Computed values

When the (10-10) Ta2Ni3Ge surface [P6_3/mmc] (12.6 Å thick) is calculated with HSE06 hybrid DFT, the work function φ is 4.29 eV.
When the (10-11) Sc4HfN4 surface [R-3m] (5.5 Å thick) is calculated with GGA-PBEsol, the work function φ is 3.44 eV.
We ran r2SCAN meta-GGA on the (0001) Sc4Ir2Rh surface [R-3m] (14.6 Å thick) and found that its work function φ is 2.84 eV.
We ran GGA-PBEsol on the (100) Ba2In3Bi2 surface [C2/m] (11.5 Å thick) and found that its work function φ is 3.30 eV.
We ran BEEF-vdW on the (110) Zr2CoNiSb2 surface [I-42d] (8.5 Å thick) and found that its work function φ is 4.25 eV.
We ran r2SCAN meta-GGA on the (110) Nb4W3Mo4 surface [C2/m] (8.9 Å thick) and found that its work function φ is 4.24 eV.
When the (10-10) WCo5 surface [P-62m] (15.1 Å thick) is calculated with GAM (remark: doubtful), the work function φ is 4.27 eV.
When the (100) CuAuSn surface [I4/mmm] (6.1 Å thick) is calculated with DFT-LDA (remark: doubtful: the k-mesh, or the interpolation on it, may be too coarse), the work function φ is 4.65 eV.